Calculated properties

A Mg_Li center in YCaLiBr6 in P-31c (optimal growth conditions for forming the defect) was studied in r²SCAN+rVV10 with HSE06 band edges (remark: further charges may be stable), where its defect formation energy at mid-gap equals -0.80 eV.
The (10-11) face of V6C2N in P-31m (terminated by V over V and C) was studied in DFT (r2SCAN), where its workfunction equals 3.2 eV.